Nb₄Sn₃ intermetallic (I4/mmm) by DFT-r2SCAN → shear modulus 72.3 GPa, Young's modulus 186 GPa, Poisson ratio 0.29, density 8.80 g/cm³, hydrostatic bulk modulus 146 GPa, universal anisotropy index 0.23
Mg2Au5Zn (Pbam) by DFT-r2SCAN → volume 16.9 Å³/atom
rutile NiF2 (P42/mnm) by r2SCAN+U → gap slope with pressure 3.8 meV/GPa, calculated gap slope with log volume -0.47 eV, calculated least direct gap slope with log volume -0.47 eV, log moment slope with log volume 0.05, hydrostatic bulk modulus 125 GPa [lab value: bulk modulus 120.7 GPa (adiabatic)]
TlYS₂ (thallium yttrium sulfide) (R3̄m) by r2SCAN + SOC → valence spin splitting 0.00 meV, valence spin splitting coefficient α 0.00 eV Å, conduction spin splitting 0.00 meV, conduction spin splitting coefficient α 0.00 eV Å
LiAgIn₂S₄ (lithium silver indium sulfide) (I4̄) by DFT-r2SCAN → shear modulus 16.3 GPa, Young's modulus 44.0 GPa, Poisson ratio 0.35, density 4.13 g/cm³, hydrostatic bulk modulus 47.7 GPa, universal anisotropy index 1.2
K₂PbUO₆ (potassium lead uranium oxide) (Fm3̄m) by DFT-r2SCAN → volume 15.2 Å³/atom
perovskite bismuth indate (Pna2₁) by DFT-r2SCAN → electron effective mass 1.20 m_e
Sb₂AsP (Cm) by r2SCAN+rVV10 → electron mass (at 6° from the normal to the bc plane) 0.18 m_e, electron mass (at 6° from c) 0.79 m_e, electron mass (along b) 2.3 m_e
La2Pt3Zn4In (P-4m2) by DFT-r2SCAN → absorption of a small sphere in water (400 to 700 nm) 21 μm²/μm³, absorption of a small sphere in water (700 to 1350 nm) 5.1 μm²/μm³
EuHf(PO₄)₂ (C2/m) by r2SCAN shifted to the HSE06 gap → refractive index at long wavelengths 1.69, electronic permittivity 2.85, refractive index at 589 nm 1.72, birefringence at long wavelengths 0.072, birefringence at 589 nm 0.098, Abbe number 25
Ba2CuPaS5 (Cmc21) by r2SCAN+rVV10 → mean Bader basin volume (Ba) 25.9 Å³, mean Bader basin volume (Cu) 13.7 Å³, mean Bader basin volume (Pa) 18.9 Å³, mean Bader basin volume (S) 29.0 Å³
Li₃Rh₂US₆ (lithium rhodium uranium sulfide) (C2/m) by DFT-r2SCAN → sizes of spin moments (with spin-orbit coupling, U) 1.83 μB
NbNi₄Al intermetallic (C2/m) by DFT-r2SCAN → unscreened plasma energy of free electrons 3.94 eV, least unscreened plasma energy over polarisations 2.88 eV, lowest plasmon 16.02 eV, sunlight absorbed by an opaque piece 45 %, daylight through a 10 nm film 22 %, width of hyperbolic range 0.00 eV
C₁₆H₁₃NO₄S (P1̄) by r2SCAN+rVV10 → electrons per atom (filled shells, N 2p) 3.7, band centre from the valence band top (filled shells, N 2p) -5.56 eV, electrons per atom (filled shells, S 3p) 1.5, band centre from the valence band top (filled shells, S 3p) -7.77 eV
MnRh₂Ir intermetallic (P4/mmm) by DFT-r2SCAN → states at the Fermi level 0.95 per eV per atom
chromium trioxide (Pmc2₁) by r2SCAN+rVV10 → mean Bader basin volume (Cr) 7.0 Å³, mean Bader basin volume (O) 15.6 Å³
CaFeSiO4·H2O (Cc) by r2SCAN+U → mean Bader charge (Ca) 1.64 e, mean Bader charge (Fe) 1.44 e, mean Bader charge (H) 0.63 e, mean Bader charge (Si) 3.30 e, mean Bader charge (O) -1.53 e
LiTbSe2 (R-3m) by DFT-r2SCAN → field gradient Vzz (Li) 0.016 ×10²¹ V/m², field gradient's asymmetry (Li) 0.00, quadrupole coupling size (Li) 0.015 MHz, highest NQR line (Li) 0.008 MHz, field gradient Vzz (Se) -0.37 ×10²¹ V/m², field gradient's asymmetry (Se) 0.00
Tl3Sc2USe6 (C2/m) by r2SCAN+rVV10 shifted to the HSE06 gap → calculated onset above band gap 0.10 eV, onset of direct absorption at 10 per μm 1.46 eV, direct absorption at 589 nm 8.3 per μm, efficiency of an ideal solar cell 0.5 μm thick by direct absorption 30.0 %
AuAlAt₄ (I4̄) by r2SCAN+rVV10 shifted to the HSE06 gap → calculated onset above band gap 0.03 eV, onset of direct absorption at 10 per μm 3.16 eV, direct absorption at 589 nm 0.00 per μm, efficiency of an ideal solar cell 0.5 μm thick by direct absorption 15.8 %
CaBe2Ge2-type ThCo₂P₂ by DFT-r2SCAN → states at the Fermi level per eV per atom of its element (Th 6d) 0.21, states at the Fermi level per eV per atom of its element (Th 5f) 0.16, states at the Fermi level per eV per atom of its element (Co 3d) 0.32, states at the Fermi level per eV per atom of its element (P 3p) 0.16
Sc₂ZrF₁₁ (scandium zirconium fluoride) (Ibam) by DFT-r2SCAN → electron density of states mass 19 m_e, effective density of conduction states at 300 K 2.1e+21 per cm³, distance to the next conduction band of its spin 0.00 eV, distance to the conduction bottom of the other spin 4.75 eV, hole mass 4.3 m_e, hole density of states mass 2.7 m_e
Rb₄P₂₁I (Cmcm) by r2SCAN+rVV10 → hole mass (along c) 1.5 m_e, hole mass (along b) 2.5 m_e, hole mass (along a) 4.4 m_e
CaCoRu₂B₂ (calcium cobalt ruthenium boride) (Cmmm) by DFT-r2SCAN → electrons per atom (filled shells, Co 3d) 7.6, band centre from the Fermi level (filled shells, Co 3d) -2.87 eV, electrons per atom (filled shells, Ru 4d) 7.4, band centre from the Fermi level (filled shells, Ru 4d) -2.61 eV, electrons per atom (filled shells, B 2p) 2.5, band centre from the Fermi level (filled shells, B 2p) -3.93 eV